crystal  case  theory  remark  result
Sb-doped CdTe (F-43m, 2.3×10²⁰ cm⁻³, 1.56% of Te sites substituted)  periodically repeated neutral dopants, r2SCAN+rVV10 lattice constants of the pristine host, site symmetry -43m  r²SCAN  not checked against measurements  average Sb nearest-neighbor distance 2.745 Å; shift of Sb away from its nominal lattice site 0.00 Å; mean bond distance between the atom to be replaced and its first neighbours in the perfect host crystal 2.822 Å
Sb_Ga-doped α-Ga2O3 (R-3c) at 3.12% Ga-site occupancy (1.3×10^21 cm^-3)  periodic array of neutral dopants, at the undoped r2SCAN lattice, site symmetry 3  r²SCAN  not checked against measurements  average Sb nearest-neighbor distance 2.202 Å; min. NN distance of Sb 2.153 Å; max. Sb NN distance 2.251 Å; shift of Sb away from its nominal lattice site 0.20 Å; mean bond distance between the atom to be replaced and its first neighbours in the perfect host crystal 1.999 Å
heavily Sb-doped diamond (Fd-3m, doping concentration 5.5 × 10²¹ cm⁻³, 3.12% of C lattice sites)  periodic impurity array (q = 0), undoped r2SCAN latt. params., site sym. -43m  r²SCAN  not checked against measurements  average Sb nearest-neighbor distance 1.876 Å; shift of Sb away from its nominal lattice site 0.00 Å; mean bond distance between the atom to be replaced and its first neighbours in the perfect host crystal 1.541 Å